Computed values

r²SCAN ΔSCF on r²SCAN+rVV10 geometries run on hydroxylated m-HfO2(-111) slab with 2.3 singly coordinated and 2.3 bridge-bonded OH groups per nm² of surface, Hf atom (in C9H17HfN2; bonded to 2 N and 5 C, and to 2 O of the surface) of the adsorbed product of the step O-H* + HfCp(NMe2)3 → O-Hf(C5H5)(NMe2)2* + HNMe2, coverage 0.76 per nm² (remark: not checked against measurements; the product may have lower forms; less sure for a transition metal in a compound) finished: Hf 4f7/2 binding energy shift with respect to Hf coordinated by 3 N and 5 C in gas-phase CpHf(NMe2)3 = 0.61 eV, initial-state part of the Hf 4f7/2 shift (relative to Hf bonded to 3 N and 5 C in gaseous HfCp(NMe2)3) = 1.54 eV, final-state (screening) part of the Hf 4f7/2 shift (relative to Hf bonded to 3 N and 5 C in gaseous HfCp(NMe2)3) = -0.93 eV
HSE06-D3(BJ)//r²SCAN+rVV10 run on amorphous SiO2 with 4.1 OH per 100 Å² of surface, reaction [C2F3O2]* + Ru(EtCp)2 → EtCp* + [C2F3O2]Ru(EtCp) (Ru(EtCp)2 = bis(ethylcyclopentadienyl)ruthenium) at a full inhibitor layer of CF3COOH (bound by CF3COOH + OH* → C2O2F3* + H2O; 3.4 per nm²), 1.45 nm² cell (remark: not checked against measurements; crowded by its periodic images; from a constrained structure, not a true saddle; one patch of a glass that a learned potential made; the slab has a lower form) finished: reaction barrier from the adsorbed state = 3.73 eV
r²SCAN ΔSCF on r²SCAN+rVV10 geometries run on bare a-InGaZnO4, C atom (bonded to 3 H and C) of intact adsorbed acetic acid, coverage 0.86 per nm² (remark: its lab check passed, but had no case like this; one small patch, and a learned potential made the glass; at best metastable, as a reacted form is lower) finished: C 1s BE (vs. E_vac of the adsorbate-free surface, one-point calibration to experiment) = 291.12 eV
transition-state theory on r²SCAN+rVV10 run on clean Ru(0001) surface, reaction [C6H6N]* + Ru(PhEt)(Et-chd) → [C6H6N]Ru(PhEt)* + Et-chd (Ru(PhEt)(Et-chd) = (1-ethyl-1,4-cyclohexadiene)(ethylbenzene)ruthenium) at a full inhibitor layer of aniline (bound by aniline → C6H6N* + ½ H2; 1.9 per nm²), less one molecule per cell,, 1.57 nm² cell, gas at 10 Pa (remark: not checked against measurements; from a constrained structure, not a true saddle; with estimated vibrations) finished: lg(A/s⁻¹) for the forward reaction of the adsorbed reactant, T = 250 °C = 13.1, base-10 logarithm of the unimolecular rate constant from the adsorbed state in s⁻¹ at 250 °C = -21.4